{"compound": "cubic Mn-Pd-Sn compound MnPd2Sn", "space_group": "Fm-3m", "system": "Ge substitutional on Sn, 1/8 substitution", "method": "r²SCAN", "electronic DOS in a window of about ±0.4 eV centered on the Fermi energy [states/eV per atom]": 0.391, "near-EF spin polarization [%]": -12.48, "total spin moment per cell [Bohr magnetons]": 34.98, "max. atomic spin moment ms [Bohr magnetons]": 4.310}
{"compound": "monoclinic Ga2S2Te", "space_group": "C2/m", "method": "rMS-RPBEl", "electronic DOS in a window of about ±0.4 eV centered on the Fermi energy [states/eV per atom]": 0.253}
{"compound": "monoclinic Ga7PAs6", "space_group": "Cm", "system": "neutral As vacancy defect (site 4 of 6), supercell size: 28 atoms", "method": "r²SCAN", "mean radial displacement of the defect's first coordination shell (positive outward) [Å]": -0.204, "maximum host-atom displacement [Å]": 0.604}
{"compound": "hexagonal Ti-Pd-In compound TiPdIn", "space_group": "P63/mmc", "system": "neutral antisite Pd on the Ti sublattice, 36-atom supercell, referenced to the pure elements", "method": "r²SCAN", "formation energy E_f [eV]": -0.13}
{"compound": "tetragonal Sc-Ru-Sn compound ScRu4Sn6", "space_group": "I-42m", "system": "(001) face, film 4.9 angstroms in thickness", "method": "PBEsol", "workfunction [eV]": 4.51}
{"compound": "tetragonal Mg-La-Zn compound MgLa2Zn", "space_group": "P4/mmm", "system": "(110) face, film 5.3 angstroms in thickness", "method": "PBEsol", "E_surf [J/m^2]": 0.90}
{"compound": "hexagonal Ti-Pt-Ag-Al compound Ti2PtAgAl2", "space_group": "P-6m2", "method": "optB88-vdW", "electronic DOS in a window of about ±0.2 eV centered on the Fermi energy [states/eV per atom]": 0.838}
{"compound": "tetragonal cobalt aluminum germanide CoAlGe", "space_group": "P4/nmm", "system": "Sn substitutional on Ge, 1/8 substitution", "method": "SevenNet-0 (machine-learned potential)", "substitution energy [eV]": 0.35}
{"compound": "tetragonal Hf-Rh-Pt-In compound HfRhPtIn", "space_group": "I-4m2", "system": "(100) face, film 6.3 angstroms in thickness", "method": "PBEsol", "electronic DOS in a window of about ±0.2 eV centered on the Fermi energy [states/eV per atom]": 0.807}
{"compound": "tetragonal Mg-La-Sn compound MgLaSn", "space_group": "I4/mmm", "system": "(100) face, film 6.8 angstroms in thickness", "method": "r²SCAN", "calculated VBM–CBM gap [eV]": 0.00}
{"compound": "monoclinic Mg6TeSe5", "space_group": "C2/m", "method": "HSE06", "calculated VBM–CBM gap [eV]": 2.17}
{"compound": "Mg5Sc3", "space_group": "Cmmm", "method": "LDA", "electronic DOS in a window of about ±0.4 eV centered on the Fermi energy [states/eV per atom]": 0.848}
{"compound": "monoclinic scandium vanadium oxide ScVO4", "space_group": "C2/c", "system": "Ru substitutional on vanadium, 1/4 substitution", "method": "HSE06", "calculated E_LUMO − E_HOMO [eV]": 1.910, "total spin moment per cell [Bohr magnetons]": 1, "max. atomic spin moment ms [Bohr magnetons]": 0.661}
{"compound": "β-InSe", "system": "Co substitutional on In, 1/16 substitution", "method": "HSE06+D3", "lattice constant a [Å]": 4.031, "c [Å]": 16.98, "⟨d⟩ from the doped site to its 4 NNs [Å]": 2.508, "relative change in volume per atom [%]": -1.197}
{"compound": "KNaNb2O6", "space_group": "Pm", "method": "optB88-vdW", "calculated largest energy gap near the Fermi level [eV]": 1.990, "calculated E_LUMO − E_HOMO [eV]": 1.990}
{"compound": "orthorhombic Ti2Ni2GeSi", "space_group": "Pmc21", "method": "r2SCAN+rVV10", "E_f [eV per atom]": -0.81}